compound, system, method, result
"Gd-substituted AlN in the layered hexagonal phase, kept flat, with Gd at 8.33% cation-site occupancy", "in-plane lattice fixed to that of wurtzite (0001) at -2% biaxial strain, one Al₄₄Gd₄N₄₈ special quasirandom structure", r2SCAN+rVV10, mean Bader net atomic charge on aluminum 2.52 e; mean Bader net atomic charge on gadolinium 1.83 e; mean Bader net atomic charge on nitrogen -2.46 e
wurtzite AlN with Zn on 8.33% of the cation sites and Hf on 8.33% of the cation sites, "(0001) film at 0% biaxial strain, one quasi-random Al40Zn4Hf4N48 cell", r2SCAN+rVV10, mean Bader net atomic charge on aluminum 2.50 e; mean Bader net atomic charge on zinc 1.09 e; mean Bader net atomic charge on hafnium 2.33 e; mean Bader net atomic charge on nitrogen -2.37 e
"polar orthorhombic (Pca21) Hf0.5Zr0.5O2 with Al on 6.25% of the cation sites, Ge on 3.12% of the cation sites and compensating vacancies on 1.56% of the O sites", "stress-free, one quasi-random Zr15Hf14Al2GeO63 cell", r2SCAN+rVV10, mean Bader net atomic charge on aluminum 2.59 e; mean Bader net atomic charge on hafnium 2.73 e; mean Bader net atomic charge on zirconium 2.69 e; mean Bader net atomic charge on germanium 2.56 e; mean Bader net atomic charge on oxygen -1.37 e
"Gd-substituted AlN in the layered hexagonal phase, kept flat, with Gd at 25% cation-site occupancy", "0 GPa, Al₃₆Gd₁₂N₄₈ quasirandom supercell, single configuration", r2SCAN+rVV10, mean Bader net atomic charge on aluminum 2.49 e; mean Bader net atomic charge on gadolinium 1.86 e; mean Bader net atomic charge on nitrogen -2.34 e
Mg/Sn co-doped rocksalt AlN with 4.17% Mg and 4.17% Sn on the cation sites, "0 GPa, Al₄₄Mg₂Sn₂N₄₈ quasirandom supercell, single configuration", r2SCAN+rVV10, mean Bader net atomic charge on aluminum 2.54 e; mean Bader net atomic charge on tin 2.30 e; mean Bader net atomic charge on magnesium 1.71 e; mean Bader net atomic charge on nitrogen -2.50 e
"aluminum and tungsten co-doped Hf₀.₅Zr₀.₅O₂, monoclinic P21/c polymorph, 12.5% and 6.25% of cation sites respectively", "0 GPa, Hf₁₃Zr₁₃Al₄W₂O₆₄ quasirandom supercell, single configuration", r2SCAN+rVV10, mean Bader net atomic charge on aluminum 2.59 e; mean Bader net atomic charge on hafnium 2.72 e; mean Bader net atomic charge on zirconium 2.68 e; mean Bader net atomic charge on tungsten 3.12 e; mean Bader net atomic charge on oxygen -1.36 e
wurtzite Al₀.₇₅Sc₀.₂₅N:Ge with 18.8% cation-site substitution and 6.25% of cation sites vacant for charge compensation, "0 GPa, Al₂₄Sc₁₂Ge₉N₄₈ quasirandom supercell, single configuration", r2SCAN+rVV10, mean Bader net atomic charge on aluminum 2.50 e; mean Bader net atomic charge on germanium 2.07 e; mean Bader net atomic charge on scandium 1.90 e; mean Bader net atomic charge on nitrogen -2.11 e
rock salt Al0.67Sc0.33N with Be on 4.17% of the cation sites and O on 4.17% of the anion sites, "stress-free, one quasi-random Al30Sc16Be2N46O2 cell", r2SCAN+rVV10, mean Bader net atomic charge on aluminum 2.52 e; mean Bader net atomic charge on scandium 1.90 e; mean Bader net atomic charge on beryllium 1.73 e; mean Bader net atomic charge on oxygen -1.63 e; mean Bader net atomic charge on nitrogen -2.31 e
halite-type Al₀.₆₇Sc₀.₃₃N with indium replacing 8.33% of the host cations, "0 GPa, Al₂₈Sc₁₆In₄N₄₈ quasirandom supercell, single configuration", r2SCAN+rVV10, mean Bader net atomic charge on aluminum 2.52 e; mean Bader net atomic charge on scandium 1.90 e; mean Bader net atomic charge on indium 1.67 e; mean Bader net atomic charge on nitrogen -2.24 e
"Al/Ta co-substituted Pca2₁ ZrO₂ (Al on 6.25% of cation sites, Ta on 6.25% of cation sites)", "0 GPa, Zr₂₈Al₂Ta₂O₆₄ quasirandom supercell, single configuration", r2SCAN+rVV10, mean Bader net atomic charge on aluminum 2.60 e; mean Bader net atomic charge on zirconium 2.69 e; mean Bader net atomic charge on tantalum 3.04 e; mean Bader net atomic charge on oxygen -1.35 e
wurtzite Al₀.₆₇Sc₀.₃₃N in which Mg replaces 6.25% of the cations and 2.08% of the N sites are left vacant for charge compensation, "0 GPa, Al₂₉Sc₁₆Mg₃N₄₇ quasirandom supercell, single configuration", r2SCAN+rVV10, mean Bader net atomic charge on aluminum 2.49 e; mean Bader net atomic charge on scandium 1.88 e; mean Bader net atomic charge on magnesium 1.67 e; mean Bader net atomic charge on nitrogen -2.28 e
"In-substituted AlN in the layered hexagonal phase, kept flat, with In at 50% cation-site occupancy", "0 GPa, Al₂₄In₂₄N₄₈ quasirandom supercell, single configuration", r2SCAN+rVV10, mean Bader net atomic charge on aluminum 2.50 e; mean Bader net atomic charge on indium 1.62 e; mean Bader net atomic charge on nitrogen -2.06 e